Simulation summary

crystal & system & method & remark & result \\
\hline
one Hf atom on free-standing monolayer 1T-PtS2 with two S vacancies, one in each face and as close as they can be & - & r2SCAN+rVV10 & not checked against measurements; may not be converged; the empty opening is metastable; a trap on the path costs more to leave; leaving the opening costs more & ΔE‡ for passage through the sheet, relative to the landing site 0.22 eV \\
a-InGaZnO$_4$ with interstitial O & at a site where it rests at charge 0 as a peroxide ion, with O bonded to Ga at 1.86 Å, Ga at 2.25 Å, and O bonded to Zn at 1.92 Å, Fermi level at the conduction band minimum, against ½O2 & HSE06 & a learned potential made the glass; not checked against measurements, and a related check on crystals missed; one site in one model; includes a lasting rearrangement of the glass & defect formation energy, q = 0 1.05 eV; defect formation energy, q = -2 -1.49 eV \\
amorphous SiO$_2$ surface with an OH density of 4.1 nm⁻² & reaction O-H* + MoCl5 → O-MoCl4* + HCl at a full inhibitor layer of 1,3-diisopropylimidazol-2-ylidene (bound by IiPr + H* → C9H17N2*; 0.7 per nm²), 1.45 nm² cell, gas at 10 Pa & transition-state theory on rev-vdW-DF2//r2SCAN+rVV10 & not checked against measurements; an unconfirmed saddle; one patch of a glass that a learned potential made; the slab has a lower form; with estimated vibrations & log10(r$_{net}$ / s⁻¹) per site at 250 °C, competing reactions neglected -3.8; log10(r$_{net}$ / s⁻¹) per site at 400 °C, competing reactions neglected -0.4; log10(r$_{net}$ / s⁻¹) per site at 550 °C, competing reactions neglected -0.5 \\
Zn(C$_2$H$_5$)(a) + IrF$_6$(a) → Zn(C$_2$H$_5$)F(a) + IrF$_5$(a) on an Ir(111) surface & - & rev-vdW-DF2 & this method puts whole depositions too far uphill & reaction energy with each species adsorbed separately -0.92 eV \\
HfO$_2$:C (Pca2₁, C on 6.25% of cation sites) & stress-free, one quasi-random Hf30C2O64 cell & HSE06 & not checked against measurements & computed band gap (counting any defect levels) 5.70 eV \\
a-HfAl$_2$O$_5$ & reaction Al-O + HF → Al-F + H-O of one molecule with one Al-O bond, at one 1.74 Å bond picked as typical, with the attacked Al bonded to 4 O, and the leaving O to 3 Al at angles of 111° and 133° to the bond & rev-vdW-DF2 on r2SCAN+rVV10 geometries & the same calculation in r2SCAN+rVV10 missed its lab check on reaction energies; a learned potential made the glass; other bonds change too; the search is unsure in glasses with a metal; the molecule splits at another bond first; the attacked bond doesn't fully break & overall reaction energy from the free gas molecule and guest-free glass to the product (negative if downhill) -0.01 eV \\
missing oxygen atom in amorphous In-Ga oxide with an In-to-Ga atomic ratio of 1:1 & mean over sites, Fermi level at the conduction band minimum, against ½O2 & HSE06 & a learned potential made the glass; not checked against measurements; some of its traps are shallow in r2SCAN, and may ionise in a larger cell & defect formation energy, q = 0 3.56 eV \\
TiN(100) (clean surface) & Xe atom (bonded to Ti of the surface) of reacted XeF2 (split into Xe (on Ti) and 2 × F (on Ti)), coverage 0.86 per nm² & r2SCAN ΔSCF on r2SCAN+rVV10 geometries & its lab check passed, but had no case like this; other products may be lower; the hole is probably overscreened in this small cell & Xe 3d5/2 core-level binding energy (CLBE, Fermi-level reference, aligned to one measured peak) 671.41 eV \\
otherwise H-passivated Si(001)-2×1 surface & reaction SiH3Cl(g) → SiH2Cl* + H* (dissociative adsorption) at the two atoms of one dimer (bare Si and bare Si), 2.36 nm² cell & transition-state theory on HSE06-D3(BJ)//r2SCAN+rVV10 with a ωB97M-V cluster correction & r2SCAN+rVV10 missed its lab check on barriers & log10 r (r in s⁻¹ per free site), from the gas phase at 1 Torr and 400 °C 3.5; log10 r (r in s⁻¹ per free site), from the gas phase at 1 Torr and 600 °C 3.1; log10 r (r in s⁻¹ per free site), from the gas phase at 1 Torr and 800 °C 2.9; log10 r (r in s⁻¹ per free site), from the gas phase at 1 Torr and 1000 °C 2.8; log10 k (s⁻¹) for barrier crossing from the adsorbed state, 400 °C 11.2; log10 k (s⁻¹) for barrier crossing from the adsorbed state, 600 °C 11.4 \\
clean Mo(110) & surface Mo atom (bonded to 10 Mo, and to C and O of the adsorbate; 0.1 Å above the adsorbate-free surface's top heavy atom) beside reacted COS (split into CO (on Mo) and S (on Mo)), coverage 0.89 per nm² & r2SCAN on r2SCAN+rVV10 geometries & other products may be lower & net Bader charge of the molybdenum atom in the ground state 0.27 e; net Bader charge of the core-ionized molybdenum atom, core-hole charge included -0.16 e \\
substitutional O at a site 2.2 Å below the Rh(111) surface & O relaxes off the site & RPBE on rescaled rev-vdW-DF2 geometries & the same calculation in rev-vdW-DF2 missed its lab check on pure metals & ΔE for host + H$_2$O(g) → host with O replacing one Rh + H$_2$(g) + Rh(s) 3.63 eV; impurity segregation energy, E(this site) − E(same site type 4.3 Å deep) -0.30 eV \\
amorphous In-Zn oxide (In:Zn = 1:1) & metal with a share of the trapped electrons at an O vacancy (charge 0) & HSE06 ΔSCF on r2SCAN geometries & not checked against measurements; a learned potential made the glass; some sites may ionize in a larger cell; some sites aren't minima in HSE06; some sites include a lasting rearrangement of the glass & average In 3d chemical shift for indium bonded to 5 O (4 sites, relative to the mean indium binding energy in the defect-free film) -0.26 eV; mean Zn 2p core-level binding-energy shift over 8 Zn sites (relative to the Zn mean in the defect-free film) 0.11 eV; Zn 2p BE shift vs. the defect-free film's Zn mean (lowest of 8 Zn sites) -0.23 eV; shift in Zn 2p core-electron binding energy (ΔCEBE) from the Zn average of the film without defects, maximum of 8 zinc sites 0.50 eV; Zn 2p binding energy shift scatter (1σ, 8 sites where the selected atom is Zn) 0.27 eV \\
freestanding (101)-oriented HfO$_2$ thin film 8 cation layers thick, cut from the ferroelectric orthorhombic Pca2_1 phase & polar axis c, with 3 H2O taken up on each face per 36 Å² cell & one-shot HSE06 on r2SCAN+rVV10 orbitals and geometries & not checked against measurements & energy of the uncleaved crystal above the bulk monoclinic phase (space group P21/c) 71.9 meV per cation \\
elementary reaction AlH(CH$_3$)$_2$* → AlH(CH$_3$)* + CH$_3$* on the Al-terminated (001) surface of θ-phase CuAl$_2$ with copper preadsorbed at 21.9 atoms/nm² & 1.46 nm² cell & rev-vdW-DF2 & this method missed its lab check on clean surfaces' barriers; the surface itself rearranges; a bond is so stretched that an adsorbate may be little more than its pieces; the layer rearranges into a lower form than its reference; an adsorbed state may be short-lived; the layer has a lower arrangement that the search missed; counts from the reactant's rearranged layer; the top may be too high, as its layer is in a higher form than the reactant's; the layer is metastable & E$_a$ of the reverse step, with the products adsorbed apart as the reference 0.07 eV \\
amorphous Al2O3 with 7.2 OH per nm² & reaction O-H* + AlMe2(OiPr) → O-AlMe2* + iPrOH (AlMe2(OiPr) = isopropoxodimethylaluminium), 1.11 nm² cell, gas at 10 Pa & transition-state theory on optB88-vdW//r2SCAN+rVV10 & not checked against measurements; includes a surface proton's move; one patch of a glass that a learned potential made; the slab has a lower form; with estimated vibrations & decadic logarithm of the rate constant for release of the gaseous product from the surface in s⁻¹ at 250 °C 12.3 \\
single Mo adatom on one layer of pseudomorphic Ru on Ta(110) & - & PBEsol & the adatom is metastable, as it's lower once it enters or rearranges the surface; the clean slab's structure differs between functionals; the added element's arrangement is assumed & nearest-neighbour distance to Ru at the preferred adsorption site 2.35 angstrom; height above the topmost atom of the clean surface at the most stable adsorption site 1.11 angstrom; Bader charge at the preferred adsorption site 0.34 e; adatom local spin magnetic moment, magnitude, by Hirshfeld analysis at the energetically most favorable site 0.00 Bohr magnetons \\
a single N adatom on Al(111) & - & r2SCAN+rVV10 & - & nearest-neighbour distance to Al at the preferred adsorption site 1.83 angstrom; height above the topmost atom of the clean surface at the most stable adsorption site 0.81 angstrom; adatom local spin magnetic moment, magnitude, by Hirshfeld analysis at the energetically most favorable site 0.00 Bohr magnetons; relative energy of the hcp site with respect to the fcc site 0.171 eV \\
asymmetric 61.9° grain boundary (1 -5 5)/(-7 -1 1) (Σ17) in CsCl-type OsAl & - & r2SCAN + Landauer transport & this method missed its lab check on pure metals' clean boundaries; a form of nearly equal energy has another resistance & ASR (area-specific resistance) 1.95 fΩ m²; average electron reflection coefficient, incident from the (1 $\bar{5}$ 5) grain 73.0 %; average electron reflection coefficient, incident from the ($\bar{7}$ $\bar{1}$ 1) grain 71.0 %; Landauer conductance per unit area 0.3698 ×10¹⁵ S/m² \\
the reaction SiCl2CH3* → SiClCH3* + Cl* on Si-terminated Mo3Si(110) & - & RPBE//rev-vdW-DF2 & not checked against measurements & reaction energy with each species adsorbed separately 0.08 eV \\
interstitial C at the metastable form of the coincidence interface of C54 TiSi2(001) with N-terminated TiN(111) & one solute atom per 1.38 nm², matched at 7:19 surface cells, rotated by 4.2°, TiN strained by -3.1% and -3.6%, with a the shortest axis and c the longest & r2SCAN & not checked against measurements; an idealized interface, with no sites tried inside the TiN; the clean interface may be only metastable; the fracture surfaces are metastable; the host has moments that may be an artifact; the conductor would break within itself first & free-surface segregation energy from an interstitial site in bulk TiSi$_2$ (negative if bound), solute on the TiN fracture surface -2.20 eV \\
β-Si$_3$N$_4$(0001) surface terminated with 6.0 NH$_2$ and 6.0 NH per nm² & band of the N-H stretch of weakly hydrogen-bonded NH bonded to two Si (2 modes per cell) at the reacting site before the step N-H* + MoCl5 → N-MoCl4* + HCl, 1.5 nm² cell & rev-vdW-DF2 & - & average bond length for the stretching mode 1.032 angstrom \\
4H-silicon carbide & C interstitial neighboring a P atom occupying a Si lattice site (C$_\text{i}$–P$_\text{Si}$), 4H polytype, charge +1, spin 1, on the hexagonal site of Si, about Cs symmetry, nucleus: Si with 4 C at 1.82 to 1.90 Å, 2.56 Å from the atom with the most spin & HSE06 & the isotropic part lacks core polarization & ²⁹Si A-tensor principal component of least magnitude -23.3 MHz; middle principal silicon-29 HFC value by magnitude -23.5 MHz; ²⁹Si principal hyperfine coupling constant of largest magnitude -31.6 MHz \\
gas-phase reaction CH3N(CH3)CH2CHCH2 → HN(CH3)2 + CH2CCH2 & - & RPBE//PBE0-D3(BJ) & not checked against measurements & ΔH$_{rxn}$ at 298 K 71.5 kJ mol⁻¹ \\
clean Ru(0001) & surface Ru atom (bonded to H and 9 Ru; level with the adsorbate-free surface's top heavy atom; one of 7 alike) beside the adsorbed product of the step SiH2* → SiH* + H* (earlier: SiH4 dissociates at its bond to H, then the fragment gives H to the face), coverage 0.99 per nm² & PBEsol ΔSCF on r2SCAN+rVV10 geometries & its lab check passed, but had no case like this; one H had left the Si atom beforehand, which the equation doesn't show; the product may have lower forms & Ru 3d5/2 core-level binding energy (CLBE, Fermi-level reference, aligned to one measured peak) 279.70 eV; Ru 3d5/2 chemical shift referenced to the substrate's own Ru 3d5/2 line -0.29 eV \\